silicon-I, complex formed by a substitutional Ga atom and a Si vacancy, charge 0, spin 1/2, about Cs symmetry, nucleus: Si with 4 Si at 2.35 to 2.37 Å, 5.95 Å from the atom with the most spin, mean of 2 alike; r²SCAN on HSE06 geometries (remark: the isotropic part lacks core polarization); isotropic HFCC of ²⁹Si -18.0 MHz; ²⁹Si dipolar hyperfine coupling T (A∥ = a_iso + 2T) -3.23 MHz
4H-silicon carbide, complex formed by F incorporated on the C sublattice and an O interstitial defect, 4H polytype, charge 0, spin 1/2, on the quasi-cubic site of C, about Cs symmetry, nucleus: Si with 4 C at 1.88 to 1.92 Å, 2.85 Å from the atom with the most spin, mean of 2 alike; r²SCAN on HSE06 geometries (remark: probably depends on the cell's size; the isotropic part lacks core polarization); isotropic HFCC of ²⁹Si -32.2 MHz; ²⁹Si dipolar hyperfine coupling T (A∥ = a_iso + 2T) -2.75 MHz
beta-silicon nitride, missing N atom, charge +2, spin 1/2, on the N site with 3 Si at a mean 1.73 Å, about Cs symmetry, nucleus: Si with 3 N at 1.68 Å, with the most spin; HSE06 (remark: this charge is never the stable one; the isotropic part lacks core polarization); isotropic HFCC of ²⁹Si -93.2 MHz; ²⁹Si dipolar hyperfine coupling T (A∥ = a_iso + 2T) -14.2 MHz